First-principles data

## α-quartz SiO2, H interstitial defect paired with a substitutional S impurity at the O site, 0 charge state, S = 1/2, symmetry close to C1
r2SCAN on HSE06 geometries results
remark: this charge is never the stable one
net spin on all the H atoms: 0.71 electrons
net spin on all the O atoms: 0.11 electrons
net spin on all the S atoms: 0.16 electrons
net spin on all the Si atoms: 0.02 electrons